CuRhAl2 in #123 by RPA@r2SCAN (remark: doubtful: the cell and its end members may not have kept one structure) → ΔH_mix relative to RhAl (Pm-3m) and CuAl (Pm-3m) -13.87 meV per atom